DFT results

HSE06 hybrid DFT predicts that a regular Si-Si bond with added N near the interface of SiO2 on Si0.5Ge0.5(001) strained to Si (1.6 Å into the Si0.5Ge0.5 from interface 1) (remark: one site in one model; the defect moves or rebonds away from this site; its rebonding leaves an atom further out short of a bond; this method missed its lab check) has a (+1/-1) charge transition level above the VBM of Si<sub>0.5</sub>Ge<sub>0.5</sub> of 0.47 eV. TASK gives a Si dangling bond (backed by two Si and one Ge) with N in place of the Si near the interface of HfO2/SiO2 on Si0.5Ge0.5(001) strained to Si (0.6 Å into the Si0.5Ge0.5 from interface 1, the upper (001) face of Si0.5Ge0.5 against SiO2) (remark: one site in one model; the same calculation in HSE06 missed its lab check) a (0/-1) charge transition level above the VBM of Si<sub>0.5</sub>Ge<sub>0.5</sub> of 0.52 eV and a (-1/-2) charge transition level above the VBM of Si<sub>0.5</sub>Ge<sub>0.5</sub> of 0.60 eV.